Calculated properties

formula; space group; system; theory; remark; result
ordered Zr0.5Ti0.5GeSi; P2; -; LDA; -; density of states within about 0.4 eV of the Fermi energy 0.375 states/eV per atom
Ru3Fe3S8; R-3m; -; GGA-PBEsol; -; "density of states within about 0.4 eV of the Fermi energy 1.038 states/eV per atom; spin polarisation of the electronic states near the Fermi level -25.88 %; largest on-site spin moment 1.859 μB"
Fe5ZnO8; F-43m; +1% uniaxial strain along [111]; GGA-PBEsol; not the ground state; "density of states within about 0.4 eV of the Fermi energy 0.752 states/eV per atom; spin polarisation of the electronic states near the Fermi level -94.34 %; largest on-site spin moment 3.368 μB; energy relative to the unstrained structure 0.237 meV atom⁻¹; uniaxial tensile stress (negative in compression) 1.034 GPa"
HfVTi2O8; Cmmm; +1.6% uniaxial strain along [100], other dimensions held; GGA-PBEsol; doubtful; "density of states within about 0.4 eV of the Fermi energy 0.277 states/eV per atom; spin polarisation of the electronic states near the Fermi level 90.05 %"
HfZr2Ni3; Amm2; +3.6% uniaxial strain along [100], other dimensions held; GGA-PBE; -; "density of states within about 0.4 eV of the Fermi energy 0.822 states/eV per atom; energy relative to the unstrained structure 12.38 meV atom⁻¹; uniaxial tensile stress (negative in compression) 6.522 GPa"
AuCu5Sn6; C2/m; +1.5% uniaxial strain along [100]; TPSS; -; "density of states within about 0.4 eV of the Fermi energy 0.347 states/eV per atom; energy relative to the unstrained structure 0.945 meV atom⁻¹; uniaxial tensile stress (negative in compression) 0.978 GPa"
Li2MnNbO4; Imma; +1.5% biaxial strain in the (010) plane; GGA-PBE; -; "density of states within about 0.4 eV of the Fermi energy 0.199 states/eV per atom; spin polarisation of the electronic states near the Fermi level -40.02 %; largest on-site spin moment 3.968 μB; energy relative to the unstrained structure 2.604 meV atom⁻¹; average in-plane stress (tensile positive) 2.756 GPa"
Ti2Al3C4; P63/mmc; on the lattice of Hf2Al3C4; r²SCAN; -; density of states within about 0.4 eV of the Fermi energy 0.174 states/eV per atom
ordered Ta0.5Nb0.5N; Cm; -; GGA-PBE; -; density of states within about 0.4 eV of the Fermi energy 0.128 states/eV per atom
Si11C; Pm; +0.5% biaxial strain in the (001) plane; SCAN; -; density of states within about 0.4 eV of the Fermi energy 0.041 states/eV per atom
AlWN2; P63/mmc; -; GGA-PBEsol; -; density of states within about 0.4 eV of the Fermi energy 0.310 states/eV per atom
Hf4AlN3; P63/mmc; -; TPSS; -; density of states within about 0.4 eV of the Fermi energy 0.231 states/eV per atom
tantalum diboride (TaB2); P6_3/mmc; -; r²SCAN; -; density of states within about 0.4 eV of the Fermi energy 0.088 states/eV per atom
WCrO4; Cmmm; -; RPBE; doubtful; density of states within about 0.4 eV of the Fermi energy 0.182 states/eV per atom
Fe3Co4PtPd4; Pmm2; on the lattice of Fe3Co4PtNi4; GGA-PBEsol; -; "density of states within about 0.4 eV of the Fermi energy 0.830 states/eV per atom; spin polarisation of the electronic states near the Fermi level -25.04 %; largest on-site spin moment 2.788 μB"
Ga6N5P; P3m1; -; LDA; -; density of states within about 0.4 eV of the Fermi energy 0.050 states/eV per atom
InAg3O2; Pmma; -; TPSS; -; density of states within about 0.4 eV of the Fermi energy 0.177 states/eV per atom
TiMoN2; P3m1; -; GGA-PBEsol; -; density of states within about 0.4 eV of the Fermi energy 0.447 states/eV per atom
TiCoNi2Si8; Cmmm; -; revPBE; -; density of states within about 0.4 eV of the Fermi energy 0.375 states/eV per atom
FeCoNi2; Pmm2; +2.4% biaxial strain in the (010) plane, other dimensions held; WC; -; "density of states within about 0.4 eV of the Fermi energy 0.840 states/eV per atom; spin polarisation of the electronic states near the Fermi level -54.59 %; largest on-site spin moment 2.884 μB"
VWO5; Pmn21; -; GGA-PBEsol; -; "density of states within about 0.4 eV of the Fermi energy 0.236 states/eV per atom; spin polarisation of the electronic states near the Fermi level 60.42 %"
MnFe2Pt2Ni7; Pmmm; -; GGA-PBEsol; -; "density of states within about 0.4 eV of the Fermi energy 0.851 states/eV per atom; spin polarisation of the electronic states near the Fermi level -35.52 %; largest on-site spin moment 3.443 μB"
MoReS3Se; Pmm2; -; optB88-vdW; -; density of states within about 0.4 eV of the Fermi energy 0.444 states/eV per atom
NbW3S8; Pmm2; -2.4% uniaxial strain along [001]; GFN1-xTB (tight binding); -; "density of states within about 0.4 eV of the Fermi energy 0.308 states/eV per atom; energy relative to the unstrained structure 5.211 meV atom⁻¹; uniaxial tensile stress (negative in compression) -4.236 GPa"
InAgS; Pmmm; at 15 GPa; PBE+D4; -; density of states within about 0.4 eV of the Fermi energy 0.324 states/eV per atom
Ti2PtNiSi2; Pmn2_1; +1.5% biaxial strain in the (010) plane; GGA-PBE; -; density of states within about 0.4 eV of the Fermi energy 0.503 states/eV per atom
CoCu7In4; P-3m1; -; r²SCAN; -; density of states within about 0.4 eV of the Fermi energy 0.376 states/eV per atom
MnFePtCo; Pmmm; +0.5% biaxial strain in the (100) plane; GGA-PBE; -; "density of states within about 0.4 eV of the Fermi energy 1.185 states/eV per atom; largest on-site spin moment 3.039 μB; energy relative to the unstrained structure 0.401 meV atom⁻¹; average in-plane stress (tensile positive) 1.120 GPa"
Ni3Sb2PBr; C2; +2.25% uniaxial strain along [100], other dimensions held; LDA; -; density of states within about 0.4 eV of the Fermi energy 0.527 states/eV per atom
RuMo3Si8; Cmmm; +2% uniaxial strain along [010], other dimensions held; r²SCAN; -; density of states within about 0.4 eV of the Fermi energy 0.325 states/eV per atom
HfV3O8; Pmmm; -; optB88-vdW; -; "density of states within about 0.4 eV of the Fermi energy 0.542 states/eV per atom; spin polarisation of the electronic states near the Fermi level 96.06 %; largest on-site spin moment 1.082 μB"
Ba3IrMn2O9; R3m; -1.5% biaxial strain in the (0001) plane; GGA-PBEsol; doubtful; "density of states within about 0.4 eV of the Fermi energy 0.303 states/eV per atom; spin polarisation of the electronic states near the Fermi level -42.06 %"